Simulation summary

At the r2SCAN level, NiCo3La2P4(101) surface in P-4m2 (terminated by 2 La over NiP and, on the other side, terminated by CoP over Co) shows a mean E_surf of 1.54 J/m² and an azimuthally averaged mean surface stress (tensile > 0) of 1.6 N/m.

At the r2SCAN level, Ni3Ge(001) surface in I4/mmm (terminated by NiGe over 2 Ni and, on the other side, terminated by 2 Ni over NiGe) shows a mean E_surf of 2.13 J/m² and an azimuthally averaged mean surface stress (tensile > 0) of 2.7 N/m.